Calculated properties

At the HSE06 hybrid DFT level, orthorhombic V2CrRh5 [No. 38] (Amm2 order with 50% unlike pairs) shows a computed band gap of 0.0 eV. At the r2SCAN0 level, LaYAl2O6 [R32] shows a computed band gap of 7.4 eV. At the r2SCAN0 level, CdO [P63mc] (at 4 GPa) shows a computed band gap of 1.9 eV. Measurements on CdO (phase not stated) at ambient pressure find a band gap of 0.84 eV (indirect). At the HSE12s level, Zr10CrW [P-1] shows a computed band gap of 0.0 eV.